Calculated properties

- BCu₂InSe₄ [I4̄, no. 82], temperature: 300: DFT-r2SCAN LTC in the direction of easiest heat flow at 300 K from the phonon Boltzmann equation at the r2SCAN level 3.40 W/(m K), isotropic average of the lattice thermal conductivity tensor at 300 K without isotopic disorder (phonon Boltzmann equation, r2SCAN meta-GGA) 3.43 W/(m K), four-phonon (4ph) share of scattering among the phonons responsible for heat transport at 300 K from the Peierls–Boltzmann equation in r2SCAN 10.3 %, phonon mean free path at 50% cumulative lattice thermal conductivity at 300 K (BTE, r2SCAN) 72.4 nm, lattice thermal conductivity along the a axis at 300 K from the Boltzmann transport equation with r2SCAN 3.40 W/(m K), lattice thermal conductivity along the b axis at 300 K (BTE, r2SCAN) 3.40 W/(m K)
- tetragonal ordered In$_{0.5}$Ga$_{0.5}$As [I$\bar{4}$2d], temperature: 300: r²SCAN+rVV10 LTC in the direction of easiest heat flow at 300 K from the phonon Boltzmann equation at the r2SCAN level 17.23 W/(m K), isotropic average of the lattice thermal conductivity tensor at 300 K without isotopic disorder (phonon Boltzmann equation, r2SCAN meta-GGA) 16.69 W/(m K), four-phonon (4ph) share of scattering among the phonons responsible for heat transport at 300 K from the Peierls–Boltzmann equation in r2SCAN 10.0 %, phonon mean free path at 50% cumulative lattice thermal conductivity at 300 K (BTE, r2SCAN) 280.4 nm, lattice thermal conductivity along the a axis at 300 K from the Boltzmann transport equation with r2SCAN 17.23 W/(m K), lattice thermal conductivity along the b axis at 300 K (BTE, r2SCAN) 17.23 W/(m K); vs measured: In0.5Ga0.5As (alloy, F-43m): thermal conductivity = 0.05 W/(cm K) (polycrystal, lattice part, minimum of the alloy series)
- HgCdTe2 [I-42d], temperature: 300: r²SCAN+rVV10 LTC in the direction of easiest heat flow at 300 K from the phonon Boltzmann equation at the r2SCAN level 0.66 W/(m K), isotropic average of the lattice thermal conductivity tensor at 300 K without isotopic disorder (phonon Boltzmann equation, r2SCAN meta-GGA) 0.66 W/(m K), four-phonon (4ph) share of scattering among the phonons responsible for heat transport at 300 K from the Peierls–Boltzmann equation in r2SCAN 38.6 %, phonon mean free path at 50% cumulative lattice thermal conductivity at 300 K (BTE, r2SCAN) 12.3 nm, lattice thermal conductivity along the a axis at 300 K from the Boltzmann transport equation with r2SCAN 0.66 W/(m K), lattice thermal conductivity along the b axis at 300 K (BTE, r2SCAN) 0.66 W/(m K)